Compound  Symmetry  Case  Theory  Remark  Defect formation energy [eV]
monoclinic Pd2TeSe3  No. 4  neutral palladium vacancy (V_{Pd}) (next to 4 Se), 24-atom supercell, referenced to the pure elements  SCAN  doubtful: it includes the strain energy of another functional's geometry  2.18
monoclinic Ge3SiO8  No. 5  neutral oxygen vacancy (V_{O}) (site 1 of 4), 24-atom supercell, referenced to the pure elements  SevenNet-0 (machine-learned potential)  -  3.43